formula & symmetry & case & theory & remark & result \\
\hline
monoclinic wolframite scandium orthoniobate & - & vanadium at the Sc position, site fraction 1/4 & optPBE-vdW & - & net spin moment of the cell 2 μB; largest spin moment on one atom 1.746 μB \\
alpha-PbO2-type GeO2 & Pbcn & Co substituting for Ge, 1 in 8 & LAK & - & net spin moment of the cell 5 μB; largest spin moment on one atom 3.261 μB \\
Na₄AgI₅ & R-3m & v_I[0] (site 1 of 3), supercell of 30 atoms & WC & doubtful: the moment doesn't fit the electron count, so bands are partly filled on this k-mesh & net spin moment of the cell 0.875 μB; largest spin moment on one atom 0.107 μB \\
NbVO₅ & Pnma & Au_V, site fraction 1/4 & r²SCAN+D3(BJ)-ATM & doubtful & net spin moment of the cell 0.500 μB; largest spin moment on one atom 0.601 μB \\
BaLaCuS₂Se & Cmcm & v_Ba[0], supercell of 36 atoms & r2SCAN meta-GGA & doubtful: the moment doesn't fit the electron count, so bands are partly filled on this k-mesh & net spin moment of the cell 1.726 μB; largest spin moment on one atom 0.231 μB \\
BaHBr₂ & P2/m & v_Ba[0] (16-fold site), supercell of 32 atoms & DFT (PBEsol) & doubtful: the moment doesn't fit the electron count, so bands are partly filled on this k-mesh & net spin moment of the cell 0.876 μB; largest spin moment on one atom 0.089 μB \\
CrFeRh₁₄ & P4/mmm & v_Rh[0] (site 2 of 5), supercell of 32 atoms & r2SCAN meta-GGA & doubtful & net spin moment of the cell 8.471 μB \\
SrCa₂Te₃ & P-3m1 & P_Te (next to 6 Ca), dopant: P, 16.7% & DFT-LDA & doubtful: the moment doesn't fit the electron count, so bands are partly filled on this k-mesh & net spin moment of the cell 0.833 μB; largest spin moment on one atom 0.201 μB \\
delafossite CuAlO2 & R-3m & Pb substituting for Al, 1 in 13 & r2SCAN meta-GGA & - & net spin moment of the cell 1 μB; largest spin moment on one atom 0.188 μB \\
CoPtF₆ & P-31c & Cr_Co, dopant: Cr, 25% & r2SCAN meta-GGA & - & net spin moment of the cell 11 μB; largest spin moment on one atom 2.687 μB \\
In2PAs & P3m1 & neutral As vacancy, 36-atom cell & rSCAN & doubtful & net spin moment of the cell 0.248 μB; largest spin moment on one atom 0.024 μB \\
B-ditantalum pentoxide & - & In_Ta, site fraction 1/8 & DFT (PBEsol) & - & net spin moment of the cell 2 μB; largest spin moment on one atom 0.596 μB \\
HCuOF & P2₁/c & Zn_Cu, site fraction 1/8 & r2SCAN meta-GGA & - & net spin moment of the cell 1 μB; largest spin moment on one atom 0.725 μB \\
Cu₃Nb₂O₈ & P-1 & Ir_Cu (site 1 of 2), site fraction 1/6 & r2SCAN meta-GGA & not the ground state & net spin moment of the cell 4 μB; largest spin moment on one atom 0.658 μB \\
CaTiF₅ & C2/c & Pb_Ti, dopant: Pb, 16.7% & r²SCAN+rVV10 & - & net spin moment of the cell 4 μB \\
HfZrSn2S8 & P2/m & neutral Cu interstitial, 24-atom cell & r²SCAN0 & doubtful & net spin moment of the cell 0.000 μB; largest spin moment on one atom 0.000 μB \\
In₂SSe₂ & - & As_Se (site 1 of 2) in a sheet, site fraction 1/8 & PBEsol+SOC & - & net spin moment of the cell 0.994 μB; largest spin moment on one atom 0.365 μB; largest orbital moment on one atom, in size 0.003 μB \\
Ti₄O₅ & I4/m & vanadium at the Ti position, site fraction 1/16 & DFT (PBEsol) & doubtful & net spin moment of the cell 1.621 μB \\
ordered Sc₀.₃₇₅In₀.₁₂₅Al₀.₅N & Pm & v_N[0] (site 2 of 8), supercell of 48 atoms & HLE16 & - & net spin moment of the cell 0.996 μB; largest spin moment on one atom 0.231 μB \\
CoNi₂AgAl₄ & P4/mmm & v_Ag[0], supercell of 32 atoms & HSE06 hybrid DFT & doubtful & net spin moment of the cell 7.031 μB \\
wurtzite zinc monosulfide & P6₃mc & Zr_Zn, site fraction 1/18 & AM05 & doubtful: the moment doesn't fit the electron count, so bands are partly filled on this k-mesh & net spin moment of the cell 1.748 μB; largest spin moment on one atom 0.985 μB \\
dinickel orthosilicate spinel & - & Be_Ni, dopant: Be, 12.5% & LMBJ & - & net spin moment of the cell 14 μB; largest spin moment on one atom 1.799 μB \\
MgO & Fm-3m & Ti substituting for Mg, 1 in 27 & r²SCAN+D3(BJ)-ATM & - & net spin moment of the cell 2 μB; largest spin moment on one atom 1.425 μB \\
nickel tantalate (NiTa₂O₆) & P4₂/mnm & Mn_Ni, site fraction 1/4 & DFT (PBEsol) & doubtful: the moment doesn't fit the electron count, so bands are partly filled on this k-mesh & net spin moment of the cell 10.72 μB; largest spin moment on one atom 4.005 μB \\